{"formula": "Ag2PtI5", "sg": "Cm", "xc": "r²SCAN+rVV10", "average Ag Bader charge [e]": 0.37, "average Pt Bader charge [e]": 0.06, "average I Bader charge [e]": -0.16}
{"formula": "BaH4I2O10·2H2O", "sg": "C2/c", "xc": "DFT (r2SCAN)", "bulk-to-shear modulus ratio": 2.41, "longitudinal speed of sound [km/s]": 4.04, "shear sound velocity [km/s]": 2.09, "Debye sound velocity v_D [km/s]": 2.34, "Debye characteristic temperature [K]": 318, "minimum lattice contribution to the thermal conductivity [W/m-K]": 0.96}